Within r2SCAN on r2SCAN+rVV10 geometries, bare Au(111) (remark: the real surface's full reconstruction is left out) is found to have a work function Φ of 5.20 eV.
Within DFT-r2SCAN, (111) cleavage through a layer of substitutional Ca on Al sites in Al (Fm-3m, no. 225) (Ca at the cleaved surface after relaxation, Ca areal density 3.63 nm⁻², i.e. 1 per 4 in-plane primitive cells, uncharged cell, interlayer spacing 2.30 Å at the cut) is found to have a work function Φ (of the face with Ca) of 2.16 eV.
Within RPBE on rescaled PBEsol geometries, a (335) slab of Ir (Fm-3m, no. 225) (non-reconstructed, misoriented from the (111) plane) (remark: not checked against measurements) is found to have a work function Φ of 5.17 eV. Experiment gives Ir (fcc, Fm-3m) a work function of 5.27 eV.
Within rev-vdW-DF2, a (100) slab of Rh2Si (Pnma, no. 62) (outer planes as cut: Si/Rh/Rh/Rh at depths of 0.0/0.3/1.1/1.3 Å, axes: 5.5 × 3.9 × 7.4 Å) (remark: not checked against measurements) is found to have a work function Φ of 4.94 eV.
Ru(0001) with one in four surface atoms substituted by Ga was studied in DFT-PBEsol (remark: the added element's arrangement is assumed), where its work function Φ equals 4.93 eV.
Within optB88-vdW//rev-vdW-DF2, a (10-13) slab of VSi2 (P6_222, no. 180) (outer planes as cut: V/Si2/Si/V2 at depths of 0.0/0.3/0.6/0.9 Å) (remark: not checked against measurements) is found to have a work function Φ of 4.62 eV. In the lab, VSi2 (P6222) shows a work function of 3.2 eV (298 K).
A (750) slab of Mo (Im-3m, no. 229) (non-reconstructed, misoriented from the (110) plane) was studied in LDA on rescaled PBEsol geometries (remark: not checked against measurements), where its work function Φ equals 4.63 eV. When Mo (bcc, Im-3m) is measured, the work function is 4.6 eV.
Within r2SCAN+rVV10 on rescaled PBEsol geometries, the crystal surface cut parallel to the (11 -1 1) plane of Rh (Fm-3m, no. 225) (non-reconstructed, misoriented from the (100) plane) (remark: not checked against measurements) is found to have a work function Φ of 5.08 eV.